Simulation summary

| formula | symmetry | system | functional | remark | formation energy E_f [eV] |
|---|---|---|---|---|---|
| ordered SrSe0.75S0.25 | No. 221 | neutral antisite S on the Se sublattice (S_Se), 32-atom cell, from the pure elements | r2SCAN | - | -0.2 |
| ordered Hf0.5Zr0.5SiO4 | No. 82 | neutral antisite Hf on the Si sublattice (Hf_Si) (site 2 of 2), 24-atom cell, from the pure elements | PBE | - | -1.1 |
| ordered Ge0.5Si0.5C | No. 160 | neutral antisite C on the Si sublattice (C_Si), 28-atom cell, from the pure elements | PBEsol | - | 3.8 |
| Ga2AlN3 | No. 8 | neutral vacant N site (Va_N) (site 3 of 6), 36-atom cell, from the pure elements | MACE-MPA-0 (machine-learned potential) | - | 3.4 |
| CuAu-ordered GaAlAs2 | P-4m2 | neutral Ga-on-As antisite, 32-atom cell, from the pure elements | PBE+D3(BJ) | doubtful: it includes the strain energy of another functional's geometry | 2.7 |
| InB2P2As | No. 119 | neutral vacant P site (Va_P), 30-atom cell, from the pure elements | PBEsol | - | 1.2 |
| ordered Ge1.5Si1.5N4 | No. 174 | neutral vacant N site (Va_N) (next to 2 Ge and 1 Si), 28-atom cell, from the pure elements | PET-OMat-S (machine-learned potential) | - | 2.8 |
| Si4GeC3 | No. 215 | neutral antisite C on the Si sublattice (C_Si), 32-atom cell, from the pure elements | LDA | doubtful: it includes the strain energy of another functional's geometry | 3.7 |